DFT results

formula; symmetry; system; theory; ⁶⁹Ga quadrupolar coupling constant C_Q [MHz]; ∫(ρ↑ − ρ↓) dV over the atom's Voronoi cell [electrons]
β-Ga2O3; C2/m; interstitial N, charge +1, spin 1, about Cs symmetry, nucleus: Ga with 4 O at 1.79 to 2.01 Å, 2.69 Å from the atom with the most spin; r2SCAN on HSE06 geometries; 71.4; 0.018